Simulation summary

- low-density amorphous InGaZnO4 (4.75 g/cm³), O atom (bonded to 1 Ga and 2 Zn; 3.84 Å from the defect) at interstitial H (charge -1; as a hydroxyl; nearest metals Zn at 2.4 Å, Zn at 2.4 Å, Zn at 2.5 Å, Zn at 2.5 Å and Ga at 2.6 Å): HSE06 on r²SCAN geometries (remark: such values missed their lab check; a learned potential made the glass; it may ionize in a larger cell; metals trap two of the electrons, and in HSE06 such forms are almost never as stable as charge +1) oxygen-17 quadrupolar coupling C_Q 5.13 MHz